Simulation summary

Q: What does DFT-PBEsol give for FeZrTe (F-43m)?
A: The net spin moment is 0.00 μ_B/atom.

Task: estimate the r2SCAN+rVV10 result for Rb3Cu5Se5 (Cmcm).
Answer: net spin moment 0.00 μ_B/atom

Q: What does DFT-r2SCAN give for Be₂SiO₄ (No. 111)?
A: The net spin moment is 0.00 μ_B/atom.

Q: What does r2SCAN+U give for LiNiO₂ (No. 119)?
A: The net spin moment is 0.00 μ_B/atom.